{"compound": "clean Co(0001)", "system": "Mo atom (in C5MoO5; bonded to 5 C, and to 3 Co of the surface) of the adsorbed product of the step Mo(CO)6 → Mo(CO)5* + CO*, adsorbate coverage of 1.19 per nm²", "method": "r²SCAN+rVV10", "remark": "the product may have lower forms", "Mo-C bond length (min) [Å]": 1.99, "longest Mo-C bond distance [Å]": 2.14, "shortest Mo–Co_surf bond distance [Å]": 2.54, "longest adsorbate–surface Mo–Co bond [Å]": 3.07, "height z (z = 0 at the top heavy atom of the adsorbate-free surface) [Å]": 2.3}